Computed values

Calculations on Sc5Ni4Ge6 (Immm) with r2SCAN yield a per-atom electron population of the occupied Ge(4p) states of 3.2 and a centre of gravity of the occupied Ge 4p states with respect to the Fermi energy of -3.41 eV.
Calculations on La15In4Ga (P4/mmm) with r2SCAN yield a per-atom electron population of the occupied In(5p) states of 2.1, a centre of gravity of the occupied In 5p states with respect to the Fermi energy of -1.20 eV, a per-atom electron population of the occupied Ga(4s) states of 1.2, a centre of gravity of the occupied Ga 4s states with respect to the Fermi energy of -5.63 eV, a per-atom electron population of the occupied Ga(4p) states of 2.1 and a centre of gravity of the occupied Ga 4p states with respect to the Fermi energy of -1.18 eV.
Calculations on monoclinic PtMnO4 (P21/c) with r2SCAN+U yield a per-atom electron population of the occupied Mn(3d) states of 4.8, a Mn 3d-band center vs. VBM (occupied states) of -4.90 eV, a per-atom electron population of the occupied Pt(5d) states of 7.5, a Pt 5d-band center vs. VBM (occupied states) of -4.34 eV, a per-atom electron population of the occupied O(2p) states of 4.9 and an O 2p-band center vs. VBM (occupied states) of -4.30 eV.
Calculations on orthorhombic Al2GaAg3 (Pmmn) with r2SCAN yield a per-atom electron population of the occupied Ag(4d) states of 9.8, a centre of gravity of the occupied Ag 4d states with respect to the Fermi energy of -5.69 eV, a per-atom electron population of the occupied Ga(4s) states of 1.3, a centre of gravity of the occupied Ga 4s states with respect to the Fermi energy of -6.27 eV, a per-atom electron population of the occupied Ga(4p) states of 2.4 and a centre of gravity of the occupied Ga 4p states with respect to the Fermi energy of -4.09 eV.
With r2SCAN+rVV10, we obtain for triclinic In2MnSeS3 (P1) a per-atom electron population of the occupied Mn(3d) states of 5.3, a Mn 3d-band center vs. VBM (occupied states) of -2.40 eV, a per-atom electron population of the occupied In(5s) states of 1.0, an In 5s-band center vs. VBM (occupied states) of -6.37 eV, a per-atom electron population of the occupied In(5p) states of 1.6 and a per-atom electron population of the occupied Se(4p) states of 4.6.
Calculations on tetragonal Ti3CuLa2O10 (I-4m2) with r2SCAN+U yield a per-atom electron population of the occupied Ti(3d) states of 1.9, a Ti 3d-band center vs. VBM (occupied states) of -3.14 eV, a per-atom electron population of the occupied O(2p) states of 4.9 and an O 2p-band center vs. VBM (occupied states) of -2.19 eV.
With r2SCAN+rVV10, we obtain for C10H13Cl3N4Ni (Cc) a per-atom electron population of the occupied Ni(3d) states of 8.3, a Ni 3d-band center vs. VBM (occupied states) of -2.36 eV, a per-atom electron population of the occupied C(2p) states of 2.7, a C 2p-band center vs. VBM (occupied states) of -5.39 eV, a per-atom electron population of the occupied N(2p) states of 3.8 and a N 2p-band center vs. VBM (occupied states) of -5.92 eV.
With r2SCAN+rVV10, we obtain for monoclinic Ba7Sb4O (C2/m) a per-atom electron population of the occupied Ba(5p) states of 5.9, a Ba 5p-band center vs. VBM (occupied states) of -13.31 eV, a per-atom electron population of the occupied Sb(5s) states of 1.8, a Sb 5s-band center vs. VBM (occupied states) of -7.63 eV, a per-atom electron population of the occupied Sb(5p) states of 4.9 and a Sb 5p-band center vs. VBM (occupied states) of -0.82 eV.
Calculations on CrNiPt2 (P4/mmm) with r2SCAN yield a per-atom electron population of the occupied Cr(3d) states of 5.0, a centre of gravity of the occupied Cr 3d states with respect to the Fermi energy of -1.98 eV, a per-atom electron population of the occupied Ni(3d) states of 8.8, a centre of gravity of the occupied Ni 3d states with respect to the Fermi energy of -1.81 eV, a per-atom electron population of the occupied Pt(5d) states of 8.9 and a centre of gravity of the occupied Pt 5d states with respect to the Fermi energy of -3.88 eV.
With r2SCAN+rVV10, we obtain for rhombohedral PtPdTe3 (R-3m) a per-atom electron population of the occupied Pd(4d) states of 9.2, a centre of gravity of the occupied Pd 4d states with respect to the Fermi energy of -3.28 eV, a per-atom electron population of the occupied Pt(5d) states of 8.8, a centre of gravity of the occupied Pt 5d states with respect to the Fermi energy of -4.21 eV, a per-atom electron population of the occupied Te(5s) states of 1.9 and a centre of gravity of the occupied Te 5s states with respect to the Fermi energy of -11.82 eV.
With r2SCAN+rVV10, we obtain for monoclinic UThBa2S6 (P21/c) a per-atom electron population of the occupied Ba(5p) states of 6.0, a Ba 5p-band center vs. VBM (occupied states) of -13.11 eV, a per-atom electron population of the occupied Th(6d) states of 2.3, a per-atom electron population of the occupied Th(5f) states of 0.7, a Th 5f-band center vs. VBM (occupied states) of -2.29 eV and a per-atom electron population of the occupied U(6d) states of 2.4.
Calculations on monoclinic C7H13Cl3HgN2 (Cc) with r2SCAN+rVV10 yield a per-atom electron population of the occupied C(2p) states of 3.0, a C 2p-band center vs. VBM (occupied states) of -4.59 eV, a per-atom electron population of the occupied Cl(3p) states of 5.6 and a Cl 3p-band center vs. VBM (occupied states) of -1.21 eV.